Simulation summary

1. 4H-SiC, O_C-Hᵢ pair, cubic-like C lattice site (k), N↑ − N↓ = 1 at charge 0 and 0 at charge -1 (moments in μB), local-minimum but not lowest-energy structure at charge 0: hybrid DFT (HSE06) (remark: one vibration describes it poorly; such values missed their lab check) Huang Rhys factor (charge 0, from the geometry of charge -1) 35, effective phonon energy (charge 0, along the 0/-1 configuration coordinate) 40 meV, effective phonon energy (charge -1, along the 0/-1 configuration coordinate) 36 meV, emission width at 0 K (hole capture at charge -1) 0.48 eV
2. m-HfO₂, La_Hf-Cuᵢ pair, net magnetization 1 μB (q = +1), 0 μB (q = 0): DFT (r2SCAN) (remark: one vibration describes it poorly; such values missed their lab check) Huang Rhys factor (charge +1, from the geometry of charge 0) 61, effective phonon energy (charge +1, along the +1/0 configuration coordinate) 22 meV, Huang Rhys factor (charge 0, from the geometry of charge +1) 62, effective phonon energy (charge 0, along the +1/0 configuration coordinate) 18 meV, emission width at 0 K (electron capture at charge +1) 0.42 eV
3. alpha-GaN, Fᵢ-Hᵢ pair, net magnetization 0 μB (q = +2), 1 μB (q = +1): HISS (remark: the same atoms are lower as another defect; a lower electronic state was found; it has rearranged away from the named sites; one vibration describes it poorly; such values missed their lab check) Huang Rhys factor (charge +2, from the geometry of charge +1) 61, effective phonon energy (charge +2, along the +2/+1 configuration coordinate) 51 meV, effective phonon energy (charge +1, along the +2/+1 configuration coordinate) 34 meV